Q: What does LDA give for SnPb3S4 (Pm, #6)?
A: The formation energy per atom is -0.67 eV/atom.

Task: estimate the GGA-PBEsol result for Sr4MgTi3O10 (I-4m2, #119).
Answer: formation energy per atom -2.89 eV/atom